Simulation summary

With r2SCAN+rVV10, we obtain for the reaction O-H* + PCl3 → O-PCl2* + HCl on amorphous SiO2 with 4.1×10¹⁴ OH/cm² (1.45 nm² periodic slab model) (remark: this method missed its lab check on barriers; one patch of a glass that a learned potential made; the slab has a lower form) a ΔE‡ (from the adsorbed state) of 1.42 eV and a ΔETS (vs. separated reactants) of 0.79 eV.
Calculations on the Pt(i) defect in beta-Si3N4 (total magnetic moment 1 μB for q = +1 and 0 μB for q = 0) with DD-r2SCAN (remark: such values missed their lab check) yield a Franck–Condon energy EFC in final charge state +1, from the ground-state geometry of initial charge state 0 of 1.13 eV and a Franck–Condon energy EFC in final charge state 0, from the ground-state geometry of initial charge state +1 of 1.43 eV.
With ωB97M-V//ωB97X-D3(BJ), we obtain for dissociative electron attachment to gas-phase MnI(CO)4 yielding I⁻ and Mn(CO)4 (remark: not checked against measurements; a ground state's spin is unsure) a 0 K thermochemical limit for the reaction of -0.06 eV.
Calculations on the Sc(Al) defect in wurtzite AlN (direction-averaged value for charge-neutral defects) with HSE06 (partly with r2SCAN force constants) + T-matrix and Boltzmann transport (remark: the same calculation in r2SCAN missed its lab check) yield a critical defect concentration for a 10% drop in κL at 300 K of 9.2e+18 cm^-3 and a critical defect concentration for a 50% drop in κL at 300 K of 1.7e+20 cm^-3.
With r2SCAN+rVV10, we obtain for tricarbonyl(trimethylenemethane)ruthenium adsorbed on a full inhibitor layer of (dimethylamino)trimethylsilane (bound by SiMe3(NMe2) + H* → SiC3H9* + C2H7N; 2.7 per nm²), less one molecule per cell, on Mo native oxide, modeled as a-MoO3 with 4.1 OH/nm² (1.46 nm² periodic slab model) (remark: a structure isn't fully relaxed; one patch of a glass that a learned potential made) a d(O_ads–Mo_surf), shortest of 3.18 Å, a vertical position of the precursor's Ru atom relative to the topmost non-hydrogen atom of the unperturbed layer, positive above of -1.4 Å and a sum of the Bader net atomic charges over the adsorbed molecule of 0.01 e.
With PBE0-D3(BJ), we obtain for the gas-phase reaction Si(NMe2)3(OMe) → SiH(NMe2)3 + HCHO a modulus of the imaginary harmonic frequency of the transition structure of 378 cm⁻¹, a r‡(C···H), breaking of 1.356 Å, a r‡(Si···O), breaking of 2.332 Å and a Si-H distance of the forming bond at the TS of 1.642 Å.
With r2SCAN + T-matrix and Boltzmann transport, we obtain for the Sn(In) defect in zinc blende InP (charge state +1, free-carrier scattering neglected, defect concentration 1 × 10²⁰ cm⁻³) (remark: this method missed its lab check on dopants that give free carriers) a κ_lat at 300 K with the defects modeled as pure mass disorder of 63.9 W m-1 K-1.
With harmonic transition-state theory on r2SCAN+rVV10//rev-vdW-DF2, we obtain for the reaction MoO(NH2)* → Mo(NH)(OH)* on Mo/N-terminated β-Mo2N(001) (remark: the same calculation in rev-vdW-DF2 missed its lab check on barriers; a much lower path may exist) a log10 of the rate constant of the forward reaction in s⁻¹ at 200 °C of -13.0, a log10 of the rate constant of the forward reaction in s⁻¹ at 300 °C of -8.5, a log10 of the rate constant of the forward reaction in s⁻¹ at 400 °C of -5.3 and a common logarithm of the rate constant of the back reaction in s⁻¹ at 300 °C of -3.7.
With LAK on r2SCAN geometries, we obtain for an O atom (bonded to 2 In and 2 Zn at 2.01 to 2.22 Å) in amorphous oxide with a metal composition of In:Ga:Zn = 1:1:4 (pristine structure from quench run 1) (remark: such values missed their lab check; a learned potential made the glass) a ¹⁷O NMR quadrupolar coupling parameter C_Q of 1.95 MHz.
With r2SCAN, we obtain for an O atom (bonded to 1 In, 1 Ga and 1 Zn; 3.65 Å from the defect) at an O vacancy holding one H (charge +1; as H on metal; the missing O was bonded to 2 Ga and 2 Zn; nearest metals Zn at 1.7 Å, Ga at 1.7 Å, Ga at 2.3 Å, Zn at 2.6 Å and Zn at 3.6 Å) in a-InGaZnO4 (remark: not checked against measurements; a learned potential made the glass; without the cell's charged background, about 0.2 eV higher per unit of positive charge; with the core hole its sign may differ) an O 1s XPS binding energy shift (initial-state approximation) referenced to the mean of all O sites in the defect-free film of 0.00 eV and an initial-state chemical shift of the O 1s XPS binding energy from the same atom's defect-free value of -0.09 eV.
With PBE0-D3(BJ)/SMD//B3LYP-D4, we obtain for the aqueous Si-Si cleavage reaction between HF and the SiH(SiH3)(OH)-SiH3 cluster model of silicon (3 added explicit waters, c(etchant) = 1 mol/L, along the associative path) (remark: this method missed its lab check; the change with temperature is unreliable) a log10 of the Eyring rate constant per bond (s⁻¹) at 80 °C and 1 M etchant of -1.7.
Calculations on gaseous AlF3(PMe3) (name: trifluoro(trimethylphosphine)aluminium) with r2SCAN-D4//ωB97X-D3(BJ) (remark: not checked against measurements; the ion is at best metastable; a dipole-bound anion wouldn't show in this basis) yield an AEA (anion consists of loosely bound fragments) of -0.21 eV.
With ωB97M-V//ωB97X-D3(BJ), we obtain for gaseous SiMeF3 (name: trifluoro(methyl)silane) (remark: not checked against measurements) a vertical ionization energy of 13.10 eV and an IP_ad of 11.70 eV.
Calculations on interstitial Fe inside the layer in free-standing monolayer 2H-MoSe2 with r2SCAN+rVV10 (remark: the same atoms are lower as another defect; not checked against measurements) yield an E_form (neutral, bcc Fe reference) of 3.47 eV.
Calculations on one Cu atom dissolved in the fluorosilicate dielectric (SiOF) with 7% F (net charge 0, mean of per-cell minimum-energy sites) with r2SCAN+rVV10 on r2SCAN geometries (remark: not checked against measurements; the glass is a bond-switching model) yield a solution energy referenced to bulk Cu of 3.57 eV and a solution energy relative to a free copper atom of -0.56 eV.
With DD-RSH-CAM, we obtain for the Cl(i) defect in Al7BN8 (Cm) (ordered phase of the alloy) (remark: a lower state may be missing; a charge may not be stable; the guest may have taken a host atom's site; this method missed its lab check) an ε(3+/4+) − Ev of 0.23 eV and an Ec − ε(3+/4+) of 5.69 eV.